Simulation summary

When Si–O bond scission by the F⁻ ion in water for the SiH(OH)$_{2}$–OSiH$_{3}$ cluster model of hydrogen silsesquioxane (HSQ) (3 additional explicit H₂O, etchant at 1 mol L⁻¹, associative reaction path) is calculated with DLPNO-CCSD(T)/CBS//B3LYP-D4 plus ωB97M-V/SMD solvation (remark: this method missed its lab check), the reactant-complex free energy at 25 °C, referenced to the free reactants is 21.1 kJ/mol, the Gibbs free energy change at 25 °C from the separated reactants to transition state 1 (Si-F bond-forming step) is 40.2 kJ/mol, the G(adduct intermediate) − G(separated reactants) at 25 °C is 24.7 kJ/mol, the G$_{rel}$(TS2) at 25 °C (Si–O bond rupture, isolated reactants = 0) is 55.3 kJ/mol and the ΔG of the product complex vs. separated reactants (25 °C) is 37.0 kJ/mol. We ran HSE06 on r2SCAN geometries on a Zn atom (neighbours O at 1.90, 1.90 and 1.90 Å; H at 1.82 Å; nearest metal Zn at 3.02 Å; 1.82 Å from the defect) at interstitial H (charge 0; as H on metal; nearest metals Zn at 1.7 Å, Zn at 1.8 Å, In at 2.9 Å, In at 3.3 Å and In at 3.5 Å) in amorphous In-Ga-Zn oxide (In:Ga:Zn = 2:1:2) (remark: a learned potential made the glass; the structure isn't a minimum in HSE06; this form is never the stable one in HSE06) and found that its s-orbital spin population in the atom's PAW sphere is -0.005 electrons, its atomic p spin population (PAW sphere) is 0.016 electrons and its on-site d spin population (PAW sphere) is 0.036 electrons. We ran r2SCAN on an O atom (bonded to 2 In and 2 Zn; 2.76 Å from the defect) at interstitial H (charge -1; as H on metal; nearest metals In at 1.8 Å, Zn at 2.3 Å, In at 2.8 Å, Zn at 3.0 Å and Zn at 3.1 Å) in In-Ga-Zn oxide (amorphous, 4:2:3 metal atomic ratio) (remark: such values missed their lab check; a learned potential made the glass; usually not the lowest form at this charge) and found that its electric quadrupole coupling constant C_Q of the O-17 nucleus is 2.64 MHz and its η (EFG) is 0.29. We ran r2SCAN-D4//ωB97X-D3(BJ) on the gas-phase dissociative ionization e⁻ + Nb(NtBu)F → NbF + NtBu⁺ (rearranged) + 2 e⁻ (remark: not checked against measurements) and found that its thermochemical threshold E$_{th}$(0 K) is 11.14 eV. When amorphous PdSi (melt-quenched) is calculated with PBEsol (remark: a learned potential made the glass), the Pd-to-closest-Pd separation (typ.) is 2.78 angstrom, the typical Pd–Si distance (closest Si to each Pd) is 2.40 angstrom and the Si-to-closest-Si separation (typ.) is 2.50 angstrom. When an N atom (bonded to 1 Si at 1.70 Å and 2 Hf at 2.04 to 2.05 Å; 0.2 Å into the amorphous SiO2 from the SiO2/HfO2 interface nearest the channel's lower face) in a stack of HfO$_{2}$ on (001) Si with a nitrided SiO$_{2}$ IL is calculated with HSE06 (remark: one small model of the interface), the ground-state IAO charge of N is -1.01 e. We ran harmonic transition-state theory on RPBE//rev-vdW-DF2 on decomposition of surface-bound CF into carbon and F adatoms on Cu(111) and found that its log10 k$_{f}$(200 °C) in s⁻¹ is -6.2, its log10 k$_{f}$(300 °C) in s⁻¹ is -2.8, its log10 k$_{f}$(400 °C) in s⁻¹ is -0.4 and its log10 of the reverse rate coefficient in s⁻¹ per surface site at 300 °C, for unit coverages of the reacting species is 4.7. We ran r2SCAN on an interstitial N2 molecule in amorphous InGaZnO4 of low density (4.75 g/cm³) (charge 0, as an N2 molecule, with N bonded to no metal, and N bonded to no metal) (remark: a learned potential made the glass) and found that its d_N–N is 1.093 angstrom, its highest local vibrational mode frequency of the defect (harmonic, frozen host) is 2423 cm⁻¹ and its average net Bader charge on that N is -0.01 e. We ran r2SCAN on (Zn, Ti)-codoped w-Al$_{0.67}$Sc$_{0.33}$N with Zn on 4.17% and Ti on 4.17% of cation sites (zero stress, single Al$_{28}$Sc$_{16}$Ti$_{2}$Zn$_{2}$N$_{48}$ SQS, homogeneous polarization switching via the nonpolar h-BN-like phase) (remark: not checked against measurements; probably an upper bound) and found that its ΔE$_{sw}$ (switching barrier) is 68.4 meV per formula unit. When the F penetration TS at TaSi$_{2}$(10$\bar{1}$2) (Si-terminated) (1.0 × 10¹⁴ F atoms/cm², between the preferred subsurface site in the top 2.15 Å and the preferred site 2.15–4.3 Å deep) is calculated with rev-vdW-DF2 (remark: the saddle leads to a state with a displaced host atom), the frequency ν of the softer of the two F vibrations perpendicular to the diffusion path, host held fixed is 311 cm⁻¹ and the higher frequency of the two F modes orthogonal to the reaction coordinate in a rigid host is 498 cm⁻¹. We ran PBE0-D3(BJ)/SMD//B3LYP-D4 on the aqueous cleavage of the Si-H bond of SiH(SiH3)2-H (a cluster model of silicon) by HF2⁻ with NH4⁺ (associative route in 1 M pre-associated etchant with 3 extra explicit solvent waters) (remark: this method missed its lab check) and found that its effective activation Gibbs energy at 25 °C (maximum rise above the lowest preceding minimum, reactants included) is 83.1 kJ/mol and its log10 of the Eyring rate constant per bond (s⁻¹) at 25 °C and 1 M preassociated etchant is -1.8. When the reaction H(surface) + HI(g) → I(surface) + H2(g) on (2×1) Si(100) with H on every dimer atom, one each, after 5.1 nm⁻² of the H is displaced by I (A = 1.18 nm² per surface cell) is calculated with RPBE//r2SCAN+rVV10 (remark: r2SCAN+rVV10 missed its lab check on metals), the ΔE$_{r}$ averaged over coverage from 0 to this value is -0.54 eV and the mean energy change of the reaction on going from 3.4 nm⁻² to this coverage is -0.29 eV. We ran ωB97X-D3(BJ) on gaseous RhHCpCl(CO) and found that its μ is 5.66 D. When NiAs-type CuSn (P63/mmc) (averaged over orientations, single crystal with fully diffuse surfaces) is calculated with RPBE + a Boltzmann size-effect model (remark: not checked against measurements; its bulk resistivity comes from a calculation that missed its lab check), the resistivity of a 5 nm wide square wire at 295 K is 25.4 μΩ cm, the resistivity of a 10 nm wide square wire at 295 K is 16.2 μΩ cm, the resistivity of a 20 nm wide square wire at 295 K is 11.5 μΩ cm and the resistivity of a 50 nm wide square wire at 295 K is 8.72 μΩ cm. We ran ωB97X-D3(BJ) on the reactant complex of the gas-phase reaction Si(OCH3)3(CH2CH2CH3) + Si(OH)3(Si(OH)3) → Si(OCH3)2(Si(OH)3)(CH2CH2CH3) + Si(OH)3(OCH3) (singlet; second reactant: a molecular model of an oxygen vacancy, which is an Si-Si bond; surface modeled: silica) and found that its r(Si–O) for the bond made in the reaction is 3.73 angstrom and its Si–O Mayer BO (bond made in the reaction) is 0.00. We ran HSE06 on cubic Ru$_{9}$Zn$_{7}$Sb$_{8}$ (ruthenium zinc antimonide) (Fm$\bar{3}$m) (cell and coordinates from the r²SCAN meta-GGA) and found that its mean Fermi velocity v$_{F}$ is 4.70 ×10⁵ m/s.